Simulation summary

We ran DFT (PBE) on the Ta2NbGe4Si2(001) surface [C222] (20.0 Å film) and found that its density of states within about 0.2 eV of the Fermi level is 0.586 states/eV per atom.
When niobium(IV) selenide [R-3m] is calculated with optB88-vdW, the density of states within about 0.2 eV of the Fermi level is 0.674 states/eV per atom and the mean Fermi velocity is 4.002 10⁵ m/s.
We ran DFT (PBEsol) on the ordered NiAs0.5Sb0.5(11-20) surface [P-6m2] (3.8 Å film) and found that its density of states within about 0.2 eV of the Fermi level is 0.515 states/eV per atom.
We ran DFT (PBE) on the NiFe(110) surface [P4/nmm] (5.3 Å film) and found that its density of states within about 0.2 eV of the Fermi level is 1.165 states/eV per atom and its largest spin moment on one atom is 2.913 μB.
When the (11-20) surface of BaSrGa3Al [P3m1] (8.8 Å film) is calculated with DFT-LDA, the density of states within about 0.2 eV of the Fermi level is 0.793 states/eV per atom.
We ran r2SCAN+SOC on the (100) surface of WMo [C2/m] (13.3 Å film) and found that its density of states within about 0.2 eV of the Fermi level is 0.603 states/eV per atom.
When the (010) surface of Ta3B4 [Immm] (8.2 Å film) is calculated with DFT (PBEsol), the density of states within about 0.2 eV of the Fermi level is 0.480 states/eV per atom.
When the B2 ScAg(110) surface (9.6 Å film) is calculated with DFT (PBEsol), the density of states within about 0.2 eV of the Fermi level is 1.060 states/eV per atom.
When the ordered NiP0.5As0.5(010) surface [C2/m] (3.5 Å film) is calculated with r2SCAN meta-GGA (remark: doubtful), the density of states within about 0.2 eV of the Fermi level is 0.377 states/eV per atom.
When the (001) surface of Ta2NbSi6 [C222] (13.1 Å film) is calculated with r2SCAN meta-GGA, the density of states within about 0.2 eV of the Fermi level is 0.609 states/eV per atom.
When Hf3Ti2N5 [C2/m] is calculated with DFT (PBE), the density of states within about 0.2 eV of the Fermi level is 0.396 states/eV per atom, the shear modulus (Hill average) is 158.6 GPa, the Young's modulus (Hill average) is 393.4 GPa, the Poisson's ratio (Hill average) is 0.240, the longitudinal speed of sound in a polycrystal is 6.621 km/s and the transverse speed of sound in a polycrystal is 3.870 km/s.
When CdI2-type platinum(IV) selenide is calculated with DFT (PBE), the density of states within about 0.2 eV of the Fermi level is 0.238 states/eV per atom and the mean Fermi velocity is 4.787 10⁵ m/s.